Simulation summary

[PBEsol+D3(BJ)] monoclinic As₂S₂O (C2) (remark: doubtful: it includes the strain energy of another functional's geometry): E_mix (ref. As₂O₃ and As₂S₃, both C2) = 85.01 meV per atom